Calculated properties

Formula & Space group & Case & Functional & V/N [Å³ per atom] \\
\hline
palladium silicide Pd$_3$Si & No. 12 & - & BEEF-vdW & 15.0 \\
B1 P1 Si2 & No. 122 & - & DFT (LDA) & 14.9 \\
strontium ruthenium oxide SrRu$_2$O$_6$ & No. 162 & - & vdW-DF3-opt2 & 13.5 \\
lead beryllium zinc selenide PbBe$_2$ZnSe$_4$ & No. 6 & - & hybrid DFT (HSE06) & 22.9 \\
Ag2 As1 S3 & No. 44 & (100) plane strained biaxially by -1.5% & DFT (PBEsol) & 21.1 \\
intermetallic VNi$_5$ & No. 216 & - & SevenNet-0 (machine-learned potential) & 11.5 \\
sodium aluminum selenide NaAlSe$_2$ & No. 15 & (001) plane strained biaxially by +1.6% & hybrid DFT (HSE06) & 26.3 \\
intermetallic BaYLi$_2$ & No. 123 & - & SevenNet-l3i5 (machine-learned potential) & 33.9 \\
intermetallic MgLi$_5$ & No. 189 & - & hybrid DFT (HSE06) & 20.5 \\
Si3Ge5 & P-43m & - & Tersoff (force field) & 21.6 \\
Nb4B2SnGe & P-6m2 & - & DFT (PBEsol) & 15.3 \\
B2 Br1 Cl1 O6 Sr4 & No. 156 & - & r2SCAN+D3(BJ)-ATM & 17.5 \\
copper tin antimonide CuSnSb & No. 216 & - & DFT (PBEsol) & 22.5 \\
Au1 C1 N1 O1 & No. 11 & - & HSE06+D3 & 16.7 \\
intermetallic Ti$_3$Ru & No. 71 & (001) plane strained biaxially by +1% & hybrid DFT (HSE06) & 15.8 \\
mercury zinc telluride Hg$_3$ZnTe$_4$ & No. 38 & at a pressure of 4 GPa & DFT (PBEsol) & 30.4 \\